Calculated properties

bare monoclinic WO3(001), ordered monolayer of the amine C6H7N (R-NH2 → RNH2*, R = phenyl), 3.69 molecules per nm², 2 per cell | optB88-vdW on rev-vdW-DF2 geometries (remark: this kind of calculation missed its lab check; such changes were mostly too negative) | change in work function on coating (the step in the vacuum level, with no band bending): -1.71 eV